Calculated properties

(100) orthorhombic MoErB4 surface in Pbam, top layer B (out of ErMoB), then B, ErMo (out of ErMoB) and B
functional: r2SCAN
outward shift δz of outer B atoms with respect to mid-slab: -0.27 angstrom

(01-12) ilmenite-type calcium tin oxide surface, top layer O, then O and Ca
functional: r2SCAN
outward shift δz of outer O atoms with respect to mid-slab: -0.05 angstrom

TbB6 in Pm-3m, (110) surface, ending in half a plane of TbB2 over 2 B
functional: r2SCAN
outward shift δz of outer B atoms with respect to mid-slab: -0.04 angstrom
outward shift δz of outer Tb atoms with respect to mid-slab: -0.41 angstrom

(010) monoclinic TiBa2OF6 surface in Cc, top layer F, then BaF
functional: r2SCAN
outward shift δz of outer F atoms with respect to mid-slab: -0.04 angstrom

(10-10) trigonal PtBiTeO6 surface in P-31c, top layer Te (out of PtTe), then half a plane of O, half a plane of O, Pt (out of PtTe) and Bi2O4
functional: r2SCAN
outward shift δz of outer Te atoms with respect to mid-slab: -0.10 angstrom

(110) cubic CdPr surface in Pm-3m, top layer CdPr, then CdPr
functional: r2SCAN
outward shift δz of outer Pr atoms with respect to mid-slab: 0.04 angstrom
outward shift δz of outer Cd atoms with respect to mid-slab: -0.15 angstrom

(20-1) monoclinic Fe2La2Si2C surface in C2/m, top layer Si, then Fe
functional: r2SCAN
outward shift δz of outer Si atoms with respect to mid-slab: -0.05 angstrom

monoclinic C2AS (Ca2Al2SiO7) in P2_1, (100) surface plane, top layer half a plane of Ca, then Ca
functional: r2SCAN
outward shift δz of outer Ca atoms with respect to mid-slab: -0.44 angstrom